zinc-blende CdTe [F-43m], vacancy of Te next to interstitial H, charge +1, C2v symmetry by PBEsol at r2SCAN's lattice → mean distance from H to 2 Cd neighbours (for the defect's H, 64-site cell, one k-point) 1.947 Å